First-principles data

| Compound | Space group | lab value | Functional | Formation energy per atom [eV/atom] |
|---|---|---|---|---|
| AsCeGeO6 | P312 | - | r²SCAN | -2.27 |
| lanthanum bismuth oxide La6Bi8O21 | C2/m | - | HSE06 | -2.18 |
| SrNiO3 | Pnma | - | r2SCAN+rVV10 | -2.01 |
| Al5C3N | P63/mmc | - | r²SCAN | -0.49 |
| BaPbI | R-3m | - | vdW-DF3-opt2 | -1.07 |
| Al3AsP2 | P31m | - | r2SCAN+rVV10 | -0.68 |
| AsLa3Te3 | I4132 | - | r2SCAN+rVV10 | -1.78 |
| barium telluride BaTe4 | P21/c | - | r²SCAN | -0.83 |
| SiTeSe | P21/c | - | r2SCAN+D4 | -0.29 |
| Ba9O27TeZr8 | Cm | - | r²SCAN | -3.40 |
| intermetallic Ti9Fe4Ir3Bi2 | Imm2 | - | r²SCAN | -0.45 |
| Sc3ON2 | P63/mmc | - | r²SCAN | -2.54 |
| TiSb2 | C2/m | - | r2SCAN+rVV10 | -0.33 |
| AgGeLiO4Zn | Pc | - | r²SCAN | -1.58 |
| Br2Cl2Na2Pd | Cmce | - | r2SCAN+rVV10 | -1.35 |
| Hg2Zn2Se3S | C2 | - | HSEsol | -0.59 |
| BaSrZrTiN4 | P4mm | - | r²SCAN | -1.54 |
| Zn23Cr7TiSnN32 | Cm | - | r²SCAN | -0.29 |
| protactinium silicide Pa3Si | P63/mmc | - | r²SCAN | -0.20 |
| TlSbO4 | P2/c | - | r²SCAN | -1.24 |
| Lu4MgAl6O16 | C2/m | - | r²SCAN | -3.44 |
| MgBAsO5 | P21/c | - | r²SCAN | -2.13 |
| gadolinium manganese nitride Gd2MnN3 | Immm | - | r²SCAN | -1.39 |
| cubic perovskite AlLaO3 | - | AlLaO3 (perovskite, R-3c): formation enthalpy = -1801.6 kJ/mol (298 K) | r²SCAN | -3.61 |
| B8Ca24IrO24Sb7 | P-3m1 | - | r2SCANh | -2.56 |
| C3PbSnTa2Zr2 | P3m1 | - | r²SCAN | -0.61 |
| BaLa2NiO5 | P-421m | - | r2SCAN+U+rVV10 | -2.98 |
| sodium vanadium oxide NaVO3 | P4mm | NaVO3 (C2/c): formation enthalpy = -1151 kJ/mol (298 K) | r2SCAN+rVV10 | -2.46 |
| InCl | Cmcm | InCl (cubic, P213): formation enthalpy = -186.2 kJ/mol (298 K) | optB86b-vdW | -0.98 |
| CrW2N3 | Cmcm | - | r²SCAN | -0.47 |
| intermetallic Hf3Os2Bi2 | I4/mmm | - | r²SCAN | -0.50 |
| barium gallium niobium oxide Ba2GaNbO6 | P-3m1 | - | r²SCAN | -2.93 |